Compound & Symmetry & Case & Theory & Result \\
\hline
MoBiF & P-6m2 & on the lattice of MoSbF & rev-vdW-DF2 & mean distance to the closest neighbouring atom 2.586 Å; average of the 12 shortest interatomic distances from the Bi site 3.151 Å \\
WTiO₄ & P4̄2₁m & +4.5% equibiaxial strain in (001), other strain components zero & DFT-PBEsol & mean distance to the closest neighbouring atom 2.005 Å; shortest O nearest-neighbour distance 1.993 Å; largest O–ligand distance in the first coordination shell 2.151 Å \\
HfTiO4 & I-4m2 & +1.5% biaxial strain in the (001) plane, other dimensions held & DFT-PBE & mean distance to the closest neighbouring atom 2.014 Å; shortest O nearest-neighbour distance 1.995 Å; largest O–ligand distance in the first coordination shell 2.149 Å \\
TiNiCu & I4mm & uniaxially strained by +2% along [110], zero transverse strain & DFT (LDA) & mean distance to the closest neighbouring atom 2.493 Å; shortest Cu nearest-neighbour distance 2.512 Å; largest Cu–ligand distance in the first coordination shell 2.589 Å \\